reaction Rh(Cp)* → Rh(cyclo[CCHCHCHCH])* + H* on Rh(100) | harmonic transition-state theory on rev-vdW-DF2 (remark: this method missed its lab check on barriers; an adsorbate's ring lies on the surface, and has nearly left its metal) | log10(k<sub>rev</sub>/s⁻¹) at 300 °C, per site at unit coverages: 4.6
SiH<sub>2</sub>I<sub>2</sub>* → SiHI<sub>2</sub>* + H* over Si-terminated TaSi<sub>2</sub>(10-12) in the presence of 7.9 CH<sub>3</sub>O per nm², in-plane cell area 1.53 nm² | harmonic transition-state theory on rev-vdW-DF2 (remark: this method missed its lab check on clean surfaces' barriers; the surface itself rearranges; the layer rearranges into a lower form than its reference; the layer has a lower arrangement that the search missed; counts from the reactant's rearranged layer; the top may be too high, as its layer is in a higher form than the reactant's; the search may have missed a lower arrangement of the layer; may include a further rebuilding of the surface) | log10(k<sub>rev</sub>/s⁻¹) at 300 °C, per site at unit coverages: 0.2
SiH<sub>3</sub>CH<sub>3</sub>* → SiH<sub>2</sub>CH<sub>3</sub>* + H* on the Ni/Si-terminated NiSi(010) surface (lattice parameters b < a < c) | harmonic transition-state theory on optB88-vdW//rev-vdW-DF2 (remark: the same calculation in rev-vdW-DF2 missed its lab check on barriers; a bond is so stretched that an adsorbate may be little more than its pieces; the barrier may be too low, as DFT didn't follow the whole path) | log10(k<sub>rev</sub>/s⁻¹) at 300 °C, per site at unit coverages: 6.4
the reaction MoCp2Cl2* + Si* → MoCp2Cl* + SiCl* on Mo(110) | harmonic transition-state theory on RPBE//rev-vdW-DF2 (remark: an adsorbate's ring lies on the surface, and has nearly left its metal; the barrier may be too low, as DFT didn't follow the whole path; the barrier may be far too high, as the path may not begin at the reactant's lowest pose) | log10(k<sub>rev</sub>/s⁻¹) at 300 °C, per site at unit coverages: -11.9
formation of SiI<sub>2</sub>* and OH* from SiI<sub>2</sub>OH* on (10-11)-oriented hexagonal MoSi<sub>2</sub> with a terminating Si layer | harmonic transition-state theory on RPBE//rev-vdW-DF2 (remark: the surface itself rearranges) | log10(k<sub>rev</sub>/s⁻¹) at 300 °C, per site at unit coverages: 10.1
the reaction CH3CH* + O* → CH3C* + OH* on Ir(100) | harmonic transition-state theory on rev-vdW-DF2 (remark: this method missed its lab check on barriers) | log10(k<sub>rev</sub>/s⁻¹) at 300 °C, per site at unit coverages: 2.7
the reaction Ni(CH3CH(CH2)CH3)Cl* → Ni(CH3C(CH2)CH3)Cl* + H* on Al-terminated NiAl(100) | harmonic transition-state theory on rev-vdW-DF2 (remark: this method missed its lab check on barriers; a bond is so stretched that an adsorbate may be little more than its pieces; the barrier may be too low, as DFT didn't follow the whole path) | log10(k<sub>rev</sub>/s⁻¹) at 300 °C, per site at unit coverages: 7.2
SiH<sub>4</sub>* → SiH<sub>3</sub>* + H* step on a CoSi(100) slab with Co/Si termination and 0.6 iPr-dad per nm² already adsorbed, 1.56 nm² cell, iPr-dad: 1,4-diisopropyl-1,4-diazabutadiene | harmonic transition-state theory on RPBE//rev-vdW-DF2 (remark: the saddle has no imaginary mode on a rigid slab; the saddle is mainly another motion than the bond's breaking) | log10(k<sub>rev</sub>/s⁻¹) at 300 °C, per site at unit coverages: 8.7 | log10(s<sub>r</sub>) at 300 °C, with s<sub>r</sub> the reactive sticking coefficient without blocking by the layer: -0.2
the reaction cyclo[CH(SiCl3)CHCHCHCH]* → (Cp)* + SiCl3* on Si-terminated HfSi(210) (axes b < c < a) | harmonic transition-state theory on RPBE//rev-vdW-DF2 | log10(k<sub>rev</sub>/s⁻¹) at 300 °C, per site at unit coverages: -8.4 | log10 of the probability of reaction per surface impingement from the gas at 300 °C: -13.0
the reaction CO* → C* + O* on Si-terminated NiSi2(111) precovered with 15.6 Si per nm², 1.15 nm² cell | harmonic transition-state theory on rev-vdW-DF2 (remark: this method missed its lab check on clean surfaces' barriers; the surface itself rearranges; an adsorbed state may be short-lived; the barrier may be too high, as the path starts above the reactants' lowest state) | log10(k<sub>rev</sub>/s⁻¹) at 300 °C, per site at unit coverages: 2.7
the reaction AlH(CH3)2* → AlH(CH3)* + CH3* on Al-terminated θ-CuAl2(001) precovered with 2.2 dmap per nm², 1.83 nm² cell, dmap: 1-dimethylamino-2-propoxide | harmonic transition-state theory on optB88-vdW//rev-vdW-DF2 (remark: the same calculation in rev-vdW-DF2 missed its lab check on clean surfaces' barriers; the surface itself rearranges; the layer rearranges into a higher form than its reference, and a lower one may exist) | log10(k<sub>rev</sub>/s⁻¹) at 300 °C, per site at unit coverages: 5.0 | log10(s<sub>r</sub>) at 300 °C, with s<sub>r</sub> the reactive sticking coefficient without blocking by the layer: -0.7
SiHCl<sub>3</sub>* scission to SiHCl<sub>2</sub>* + Cl* on Si-terminated IrSi (011) (axis convention b < a < c) precovered by 19.1 Ir nm⁻², in-plane cell area 1.57 nm² | harmonic transition-state theory on RPBE//rev-vdW-DF2 (remark: an adsorbed state may be short-lived; the surface itself rearranges; the saddle is mainly another motion than the bond's breaking) | log10(k<sub>rev</sub>/s⁻¹) at 300 °C, per site at unit coverages: -2.6
Al(CH3CH(CH2)CH3)3* + RuCl4* → Al(CH3CH(CH2)CH3)3Cl* + RuCl3* on the Al-terminated RuAl(100) surface | harmonic transition-state theory on RPBE//rev-vdW-DF2 (remark: a bond is so stretched that an adsorbate may be little more than its pieces; further bonds break past the saddle) | log10(k<sub>rev</sub>/s⁻¹) at 300 °C, per site at unit coverages: -0.6
the reaction Ru(CH2CHCHCH2)(PhEt)* → Ru(cyclo[C(CHCH3)CHCHCHCHCH])(CH2CHCHCH2)* + H* on Ru(10-11), PhEt: ethylbenzene | harmonic transition-state theory on rev-vdW-DF2 (remark: this method missed its lab check on barriers; a bond is so stretched that an adsorbate may be little more than its pieces) | log10(k<sub>rev</sub>/s⁻¹) at 300 °C, per site at unit coverages: 2.9
the reaction N(CH3)2* → CH3NCH2* + H* on Si-terminated NbSi2(10-12) precovered with 13.7 Si per nm², 1.53 nm² cell | harmonic transition-state theory on rev-vdW-DF2 (remark: this method missed its lab check on clean surfaces' barriers; the surface itself rearranges; the layer rearranges into a lower form than its reference; the layer has a lower arrangement that the search missed) | log10(k<sub>rev</sub>/s⁻¹) at 300 °C, per site at unit coverages: 2.5
SiH<sub>3</sub>Cl* scission to SiH<sub>3</sub>* + Cl* on Si-terminated PtSi (011) (axis convention b < a < c) precovered by 17.7 Pt nm⁻², in-plane cell area 1.58 nm² | harmonic transition-state theory on rev-vdW-DF2 (remark: this method missed its lab check on clean surfaces' barriers; a bond is so stretched that an adsorbate may be little more than its pieces; the path may rise further; only an estimate, as no saddle converged; further bonds break past the saddle) | log10(k<sub>rev</sub>/s⁻¹) at 300 °C, per site at unit coverages: 2.4